Simulation summary

PBE predicts that a neutral vacant Si site (Va_Si) (next to 2 Ge and 2 Si) in SiGe in I4̄m2 (30-atom cell, Si-rich) (remark: doubtful: it includes the strain energy of another functional's geometry) has a defect formation energy of 2.82 eV.

PBEsol predicts that a neutral vacant Sc site (Va_Sc) in ScAlN₂ in Pmmm (under +1.6% of biaxial strain in the (100) plane ({110} on the underlying cubic axes), 64-atom cell, from the pure elements) has a defect formation energy of 9.17 eV.

r²SCAN+D3(BJ)-ATM predicts that a neutral single vacancy (Va_Se) in t-Se (27-atom cell, from the pure elements) (remark: doubtful: it relaxed to a cell whose proportions differ from the given one's by over 8%) has a defect formation energy of 1.39 eV.

PBE predicts that neutral Al on the Ga site (Al_Ga) (site 2 of 2) in Ga₂AlAs₃ in P3m1 (24-atom cell, from the pure elements) has a defect formation energy of -0.28 eV.

PBEsol predicts that neutral Pb on the Te site (Pb_Te) in PbCdTe₂ in R3̄m (28-atom cell, from the pure elements) (remark: doubtful: it includes the strain energy of another functional's geometry) has a defect formation energy of 1.52 eV.

PBE predicts that neutral Sb on the Ga site (Sb_Ga) (site 1 of 3) in Ga₃Al₂As₄Sb in Cm (30-atom cell, from the pure elements) has a defect formation energy of 2.13 eV.

PBE predicts that a neutral Y vacancy (site 3 of 3) in Y3Sc2GaN6 in P3m1 (36-atom cell, from the pure elements) (remark: doubtful: it includes the strain energy of another functional's geometry) has a defect formation energy of 8.16 eV.

MACE-MPA-0 (machine-learned potential) gives a neutral Ru-on-Te antisite in RuTe2 in Pa-3 (24-atom cell, Te-rich) a defect formation energy of 4.80 eV.

PET-OMat-S (machine-learned potential) predicts that a neutral Co vacancy in YCoGa5 in P4/mmm (28-atom cell, from the pure elements) has a defect formation energy of 1.61 eV.

PBE gives a neutral vacant O site (Va_O) (next to 4 Zn) in MgZn₂O₃ in P2₁ (24-atom cell, from the pure elements) a defect formation energy of 3.80 eV.

MACE-MPA-0+D3(BJ) (machine-learned potential) gives a neutral vacant Sc site (Va_Sc) (site 2 of 2) in Y₂Sc₃AlN₆ in C2/m (36-atom cell, from the pure elements) a defect formation energy of 8.14 eV.

SevenNet-0 (machine-learned potential) predicts that the neutral H interstitial (Hᵢ) in Hf₂V₂GeSi in P4mm (24-atom cell, from the pure elements) has a defect formation energy of -0.04 eV.

PET-OMat-S (machine-learned potential) gives a neutral Mo vacancy (site 1 of 4) in W3Mo5 in Pmmm (32-atom cell, W-rich) a defect formation energy of 2.99 eV.

MACE-MPA-0 (machine-learned potential) predicts that a neutral vacant N site (Va_N) (site 1 of 4) in Hf₄TiCN₄ in Cm (30-atom cell, from the pure elements) has a defect formation energy of 3.26 eV.

MACE-MPA-0 (machine-learned potential) predicts that the neutral Ga self-interstitial (Gaᵢ) in Nb₂GaC MAX phase in P6₃/mmc (32-atom cell, from the pure elements) has a defect formation energy of 0.57 eV.

PBEsol gives a neutral vacant Li site (Va_Li) (site 1 of 2) in Li₂ZrTeO₆ in R3 (40-atom cell, from the pure elements) (remark: doubtful: it includes the strain energy of another functional's geometry) a defect formation energy of 5.12 eV.

LDA gives the neutral Te self-interstitial (Teᵢ) in MoSeTe in P6̄m2 (24-atom cell, from the pure elements) (remark: doubtful: it includes the strain energy of another functional's geometry) a defect formation energy of 3.27 eV.

PET-OMat-S (machine-learned potential) predicts that a neutral vacant Al site (Va_Al) (site 2 of 3) in Ga₃Al₃PSb₅ in P3m1 (36-atom cell, from the pure elements) has a defect formation energy of 1.93 eV.

PBEsol gives neutral Ga on the As site (Ga_As) (next to 4 In) in In₂GaAsSb₂ in Pm (24-atom cell, from the pure elements) (remark: doubtful: it includes the strain energy of another functional's geometry) a defect formation energy of 1.39 eV.

PET-OMat-S (machine-learned potential) gives neutral Ba on the Sr site (Ba_Sr) in BaSr₂Hf₃O₉ in P4/mmm (30-atom cell, from the pure elements) a defect formation energy of 0.00 eV.

LDA gives a neutral Te vacancy in TiMoSe2Te2 in P-6m2 (24-atom cell, from the pure elements) (remark: doubtful: it includes the strain energy of another functional's geometry) a defect formation energy of 1.49 eV.

r2SCAN gives a neutral vacant O site (Va_O) (next to 1 W) in WMoO₆ in P4mm (32-atom cell, from the pure elements) a defect formation energy of 3.53 eV.

PBE predicts that a neutral N interstitial in ScTi3N4 in Pm-3m (32-atom cell, from the pure elements) has a defect formation energy of 3.58 eV.

PBE+rVV10L predicts that the neutral N self-interstitial (Nᵢ) in Ta₄N₅ in I4/m (36-atom cell, Ta-rich) (remark: doubtful: it includes the strain energy of another functional's geometry) has a defect formation energy of 4.44 eV.